Crystal, System, Functional, Remark, ⁹⁵Mo quadrupolar coupling constant CQ [MHz]
monoclinic HfO2, "Mo(i) center, charge +3, spin 1/2, about C1 symmetry, nucleus: Mo with 7 O at 2.03 to 2.29 Å and 1 Hf at 2.50 Å, part of the defect and with the most spin", PBEsol on HSE06 geometries, "not checked against measurements; the sign means little, as η is near 1", -8.49